Simulation summary

monoclinic SnGeSi4O12 (#5) / rigid-ion Morse (force field) (remark: doubtful: the cell and its end members may not have kept one structure) / energy of mixing from GeSi2O6 and SnSi2O6 in the C2 structure 4.191 meV/atom